First-principles data

Compound & Symmetry & System & Method & Remark & Configurational energy relative to the ordered R3 structure containing 75% unlike pairs [meV/atom] \\
\hline
Al1 Ga2 O6 Sc1 & R3, #146 & R3 order with 100% unlike pairs & r2SCAN meta-GGA & doubtful: it includes the strain energy of another functional's geometry & 4.250 \\
Al1 Ga1 In2 S6 & R3, #146 & R3 order with 100% unlike pairs & r²SCAN+rVV10 & doubtful: it includes the strain energy of another functional's geometry & 0.382 \\